First-principles data

## ordered Mg0.5Zn0.5O in R-3m, N_O, 1 out of 14
PBE results
net spin moment of the cell: 1 μB
largest spin moment on one atom: 0.391 μB

## CdMgO6Sn2 in R3, vanadium incorporated on the tin sublattice (site 1 of 2), 1 out of 8
r2SCAN+D3(BJ) results
net spin moment of the cell: 1 μB
largest spin moment on one atom: 0.786 μB

## ordered Hf0.5Zr0.5O2 in P2_1, V_Hf^{×}, 24-site supercell
PBE results
net spin moment of the cell: 4 μB
largest spin moment on one atom: 0.452 μB

## BO4Sb in I-4, V_Sb^{×}, 24-site supercell
r2SCAN results
net spin moment of the cell: 5 μB
largest spin moment on one atom: 1.017 μB

## GeMg2N4Si in Pc, S_N (site 1 of 4), 12.5% S doping
r2SCAN results
net spin moment of the cell: 0.980 μB
largest spin moment on one atom: 0.130 μB

## ordered Al0.75In0.25N in P-43m, Cd_In, 1 out of 4
revTPSS results
net spin moment of the cell: 1 μB
largest spin moment on one atom: 0.117 μB

## Al4As3Ga4P5 in Cm, Sn_P (site 2 of 5), 1 out of 10
LDA results
remark: doubtful: the moment doesn't fit the electron count, so bands are partly filled on this k-mesh
net spin moment of the cell: 0.548 μB
largest spin moment on one atom: 0.213 μB

## γ-HMnO2 in P2_1/c, Cl_O (3-fold site), 1 out of 16
r2SCAN+rVV10 results
net spin moment of the cell: 0.994 μB
largest spin moment on one atom: 3.893 μB